DFT results

When monoclinic C₅H₄N₂O₂ [P2₁/m, monoclinic] (at 2 gigapascals) is calculated with r²SCAN+D3(BJ) (remark: without LO-TO splitting), the highest zone-center phonon frequency is 3296 cm⁻¹.